DFT results

| Compound | Space group | System | Theory | Remark | Result |
|---|---|---|---|---|---|
| Sc5GeSeS4 | C2/m | - | r2SCAN | - | transverse sound velocity vt of the polycrystalline aggregate 3.880 km/s; Debye temperature from elastic constants 468.4 K |
| ordered Ge2Sb2S2.5Te2.5 | P1, no. 1 | Se-for-S substitution (Se(S)) (site 4 of 5), 1 in every 10 substituted | sX-LDA | doubtful: the k-points may have missed a band edge, or a crossing of bands | calculated HOMO-LUMO gap 0.034 eV |
| TiVSi4 | C2/m, no. 12 | neutral vanadium vacancy (Vac(V)), simulation box of 36 atoms | r2SCAN | - | mean radial shift ⟨Δr⟩ of the defect's first neighbours (negative if inward) -0.085 Å; maximum atomic displacement in the host lattice 0.150 Å |
| nickel trialuminide | Pnma, no. 62 | (0 0 1) surface, 7.2 Å slab | PBEsol | - | γ_surf 1.4 J m⁻² |
| Fe5Rh | C2/m, no. 12 | (1 0 0) surface, 17.2 Å slab | HSE06 | - | vacuum work function 3.7 eV |
| Cs2PbPdCl6 | Fm-3m, no. 225 | - | SG4 | - | density of states within about 0.4 eV of the Fermi energy 0.364 states/eV per atom |
| ZrWMoN2 | Cc, no. 9 | (0 1 0) surface, 10.4 Å slab | vdW-DF-cx | doubtful: it includes the strain energy of another functional's geometry | γ_surf 2.8 J m⁻² |
| La2H5 | I4_1/amd, no. 141 | (1 1 0) surface, 9.7 Å slab | MS1 | - | calculated Eg 0.0 eV |
| W3VS7Se | P3m1, no. 156 | neutral W vacancy (Vac(W)) (site 3 of 3), 36-site supercell, all Δμ = 0 relative to the elemental phases | r2SCAN+D3(BJ) | - | defect formation enthalpy ΔHf 5.7 eV |
| WMo3N2 | P-4m2 | neutral Mo vacancy (site 3 of 3), 24-atom cell, from the pure elements | r2SCAN | - | defect formation enthalpy ΔHf 0.9 eV |
| CoCu3Al4 | P4/mmm, no. 123 | (1 1 0) surface, 8.2 Å slab | WC | - | total magnetic moment per atom 0.0 Bohr magnetons per atom |
| Au3InAl | P2_1/m, no. 11 | - | r2SCAN | - | calculated Eg 0.0 eV |
| Ba5Sb4 | Cmce | - | PBEsol | - | cell volume per atom 39 Å³ per atom |
| La2Pt4PdGa3 | C222, no. 21 | Ge-for-Ga substitution (Ge(Ga)) (8-fold site), 1 in every 9 substituted | r2SCAN | doubtful: the cells may differ in a second way, such as a distortion that only some of them made, so their differences needn't come from the stated change | unit cell dimension a 5.740 Å; unit cell dimension b 6.384 Å; lattice parameter c 10.65 Å; avg. dopant–NN distance (8 neighbors) 2.842 Å; ΔV_atom/V_atom 0.477 % |
| KLi2AgI4 | Aem2, no. 39 | - | HSE06 | - | polycrystalline shear modulus in the Voigt-Reuss-Hill approximation 2.72 GPa; VRH Young's modulus 7.65 GPa; Γ-point frequency of the computational cell's topmost phonon branch 294.7 cm⁻¹; polycrystalline Poisson's ratio ν (Hill average) 0.406; aggregate compressional wave velocity VP 2.201 km/s; transverse sound velocity vt of the polycrystalline aggregate 0.876 km/s |
| MnFe4Pt4Ni | P4mm, no. 99 | - | r2SCAN+rVV10 | not the ground state | density of states within about 0.4 eV of the Fermi energy 0.601 states/eV per atom; near-EF spin polarization -51.24 %; maximum local spin moment 3.852 μB |
| Sc3InZn2N2 | Amm2 | - | r2SCAN | doubtful: the cell and its end members may not have kept one structure | excess enthalpy over a mechanical mixture of Cmcm Sc2ZnN and Cmcm In2ZnN -77.81 meV atom⁻¹ |
| SrSn2Se3 | Pmc2_1, no. 26 | (1 1 0) surface, 11.3 Å slab | HSE06 | - | γ_surf 0.3 J m⁻² |
| CaHg2 | P6/mmm, no. 191 | (11-20) surface, 4.9 Å slab | PET-OMat-S (machine-learned potential) | - | γ_surf 0.5 J m⁻² |
| Sc2Co3Al | P6_3/mmc, no. 194 | (10-10) surface, 4.3 Å slab | r2SCAN | - | total magnetic moment per atom 0.6 Bohr magnetons per atom |
| SrIn2Bi | Pmmn, no. 59 | (1 0 0) surface, 4.9 Å slab | vdW-DF2 | doubtful: it includes the strain energy of another functional's geometry | γ_surf 0.2 J m⁻² |
| NbW4CN4 | P3m1, no. 156 | As-for-N substitution (As(N)) (site 2 of 4), 1 in every 16 substituted | r2SCAN | - | density of states within about 0.4 eV of the Fermi energy 0.284 states/eV per atom |
| Zn3CdHg2S6 | P1 | - | vdW-DF3-opt1 | doubtful: it includes the strain energy of another functional's geometry | heat of formation -0.6 eV/atom |
| MgMnTeO6 | P312, no. 149 | - | PBEsol+SOC | not the ground state | maximum local spin moment 2.653 μB; highest atom-resolved orbital moment mL in absolute value 0.020 μB |